Simulation summary

When a V_{Cr}^{0} center in Al2CuCr (P4/mmm) (32-atom simulation cell) is calculated with DFT (LDA), the density of states N(E) averaged over approximately EF ± 0.4 eV is 0.532 states/eV per atom, the spin polarization near the Fermi level is 2.19 %, the M_tot per cell is 12.43 μB and the largest single-site spin moment (m_max) is 2.417 μB.
We ran DFT-PBEsol on a neutral Si vacancy (site 3 of 11) in GeSi15 (Pmm2) (32-atom cell) and found that its average nearest-neighbor outward relaxation at the defect site is -0.225 Å and its maximum change in position of a host atom is 0.336 Å.
When Ti substituting for Ni in V3Ni (Pm-3n) (1 in 8) is calculated with MACE-MPA-0 (machine-learned potential), the ΔE_sub is 1.09 eV.
We ran DFT (r2SCAN) on a Sb_{Po} center (site 2 of 2) in Cs3PoSe (P-6) (on 1 of 6 sublattice sites) and found that its M_tot per cell is 1 μB.
We ran DFT (r2SCAN) on Mg2TeO5 (C2/c) and found that its lattice constant a is 10.36 Å, its b lattice parameter is 5.153 Å, its lattice parameter c is 7.182 Å and its cell angle beta (conventional cell) is 112.3 deg.
We ran TASK on a 2D sheet of TlMoOI4 (C2) (2 layers thick) (remark: not the ground state) and found that its largest single-site spin moment (m_max) is 1.028 μB.
We ran PET-OMAD-S (machine-learned potential) on Mo3TaGe4Si4 (Pm) and found that its formation enthalpy is -0.38 eV/atom.
We ran hybrid DFT (HSE06) on a 2D sheet of MoWTa2O11 (R3m) (thickness 1 layer) (remark: doubtful) and found that its electron affinity is 5.73 eV.
We ran HSEsol on ZrIr2Pd (P4/mmm) and found that its density of states N(E) averaged over approximately EF ± 0.4 eV is 0.518 states/eV per atom.
We ran hybrid DFT (HSE06) on Ni4Mn4Pd4CoFe3 (P2/m) (remark: doubtful: it includes the strain energy of another functional's geometry) and found that its formation enthalpy is 0.02 eV/atom.
We ran r²SCAN+SOC on a Pd_{Pt} center in AgPt2 (I4/mmm) (on 1 of 18 sublattice sites) (remark: doubtful: it includes the strain energy of another functional's geometry) and found that its ΔE_sub is -0.13 eV.
When a Si_{V} center in AlV2C MAX phase (P6_3/mmc) (on 1 of 16 sublattice sites) is calculated with DFT (r2SCAN), the density of states N(E) averaged over approximately EF ± 0.4 eV is 0.523 states/eV per atom.
We ran hybrid DFT (HSE06) on a neutral P interstitial in In6AlP5Sb2 (P1) (28-atom cell) and found that its calculated maximum bandgap in the neighbourhood of the Fermi energy is 0.274 eV and its calculated energy gap between occupied and unoccupied states is 0.000 eV.
We ran MACE-MPA-0 (machine-learned potential) on a Ga_{Al}^{0} center (site 1 of 2) in Al3GaSb4 (Pmm2) (relative to the pure elements, supercell of 32 atoms) and found that its formation enthalpy is 0.00 eV.
When a Ni_{Cr} center in Mn4CrW (F-43m) (on 1 of 4 sublattice sites) is calculated with DFT-PBEsol, the density of states N(E) averaged over approximately EF ± 0.4 eV is 1.251 states/eV per atom.
We ran r²SCAN+rVV10 on V4CoRu3 (Im-3m) and found that its density of states N(E) averaged over approximately EF ± 0.4 eV is 0.917 states/eV per atom, its spin polarization near the Fermi level is 55.80 % and its largest single-site spin moment (m_max) is 1.596 μB.